Compound  Symmetry  Case  Method  Result
chalcopyrite magnesium silicon arsenide  -  light: lamp, lifetime: 1, gap: HSE06, bands: semilocal  a photovoltaic cell's simulation (drift-diffusion, with HSE06's gap and AMSET on r2SCAN's bands)  η$_{cell}$ under lamp irradiation 3.7 %; PV cell open circuit voltage under lamp irradiation 0.71 V; short-circuit current per unit incident power under lamp illumination 72 mA/W; fill factor (FF) under the lamp 72 %
In$_{13}$P$_{11}$S$_3$  P3  light: lamp, lifetime: 1, gap: HSE06, bands: semilocal  a photovoltaic cell's simulation (drift-diffusion, with HSE06's gap and AMSET on r2SCAN's bands)  η$_{cell}$ under lamp irradiation 26.9 %; PV cell open circuit voltage under lamp irradiation 0.75 V; short-circuit current per unit incident power under lamp illumination 466 mA/W; fill factor (FF) under the lamp 77 %
Hg$_2$Cd$_3$SeS$_4$  I$\bar{4}$m2  -  a photovoltaic cell's simulation (drift-diffusion, with HSE06's gap and AMSET on r2SCAN's bands)  η$_{cell}$ under lamp irradiation 4.5 %; fill factor (FF) under the lamp 52 %; short-circuit current per unit incident power under lamp illumination 400 mA/W; PV cell open circuit voltage under lamp irradiation 0.21 V
In3Al5As8  P-4  light: lamp, lifetime: 1, gap: HSE06, bands: semilocal  a photovoltaic cell's simulation (drift-diffusion, with HSE06's gap and AMSET on r2SCAN's bands)  η$_{cell}$ under lamp irradiation 30.8 %; PV cell open circuit voltage under lamp irradiation 0.89 V; short-circuit current per unit incident power under lamp illumination 437 mA/W; fill factor (FF) under the lamp 80 %